Computed values

When the (11-20) surface of Co5Pd [P-3m1] (7.6 Å film) is calculated with HSE06 (remark: doubtful: the run may have ended in a false, metastable or unconverged electronic or spin state), the WF is 4.4 eV. We ran optB88-vdW on the (100) facet of BiCa2F [P4/nmm] (t_film = 11.6 Å) and found that its calculated VBM–CBM gap is 0.8 eV. When a neutral Co-on-Hf antisite in HfFeCo4 [F-43m] (24-atom cell, from the pure elements) is calculated with r²SCAN+rVV10, the formation energy is 1.7 eV. When the (001) facet of Au2I4RbTl [I222] (t_film = 13.0 Å) is calculated with PET-MAD-S 1.6 (machine-learned potential), the surface energy γ is 0.1 J/m2. When a neutral Ti vacancy (site 1 of 3) in Hf2Ti3Nb3C4 [P3m1] (48-atom cell) is calculated with r2SCAN, the density of states N(E) averaged over approximately EF ± 0.4 eV is 0.566 states/eV per atom. We ran PBEsol on BeSe8 [P1] (well-separated dopants) (remark: doubtful: it includes the strain energy of another functional's geometry) and found that its pair interaction energy E_int (negative values indicate attraction) is -0.625 eV. When Cl_C in AlCTi2 MAX phase (1 of 8 replaced) is calculated with r2SCAN, the lattice parameter a is 3.075 Å, the unit-cell edge length c is 13.76 Å, the mean dopant-site bond length (CN = 6) is 2.282 Å and the per-atom volume change ΔV/V0 is 1.653 %. We ran r²SCAN+D3(BJ) on La_Ta in 2H-Se2Ta [P63/mmc] (1 of 8 replaced) and found that its lattice parameter a is 3.543 Å, its unit-cell edge length c is 12.98 Å, its mean dopant-site bond length (CN = 6) is 2.835 Å and its per-atom volume change ΔV/V0 is 5.775 %. We ran optPBE-vdW on AlCaSiZn2 [Imm2] and found that its density of states N(E) averaged over approximately EF ± 0.2 eV is 0.206 states/eV per atom. When As_Ga^{0} (next to 2 As and 2 Sb) in As3Ga6PSb2 [C222] (vs. pure elements, 24 atoms/cell) is calculated with LDA (remark: doubtful: it includes the strain energy of another functional's geometry), the formation energy is 1.6 eV. We ran HISS on the (11-20) surface of Y4N3 [R-3m] (8.6 Å film) (remark: doubtful: it includes the strain energy of another functional's geometry) and found that its surface energy γ is 1.9 J/m2. When Co2NiTe6 [P-31m] is calculated with vdW-DF (remark: doubtful: the k-mesh, or the interpolation on it, may be too coarse), the density of states N(E) averaged over approximately EF ± 0.2 eV is 0.523 states/eV per atom. We ran r2SCAN on Te substituting for Ru in FeSi-type RuSi [P213] (1 in 16) and found that its lattice parameter a is 4.752 Å, its mean dopant-site bond length (CN = 13) is 2.816 Å and its per-atom volume change ΔV/V0 is 2.715 %. We ran HSE06 on Ca3Cu4Si2 [C2/m] and found that its calculated VBM–CBM gap is 0.0 eV. We ran r2SCAN on Si_N (site 3 of 3) in Ga8N3P3Sb2 [P1] (1 of 6 replaced) and found that its mean dopant-site bond length (CN = 4) is 2.402 Å and its per-atom volume change ΔV/V0 is 0.467 %. When AuMoV2 [P4/nmm] is calculated with PBEsol, the bulk modulus B is 214 GPa.